compound & symmetry & case & functional & ⟨dNN⟩ [Å] & slab thickness d between the centres of the outermost atoms [Å] & minimum distance between any two atoms [Å] \\
\hline
BaRhPdSb2 & P4/nmm & (100) surface, 7.0 Å film & r²SCAN & 2.785 & 4.988 & 2.563 \\